{"formula": "dissociative ionization of gaseous RuF3Cl into RuF2Cl + F⁺ + 2 e⁻ by electron impact", "xc": "r²SCAN-D4//ωB97X-D3(BJ)", "remark": "not checked against measurements; a ground state's spin is unsure", "thermochemical threshold energy at 0 K [eV]": 21.17}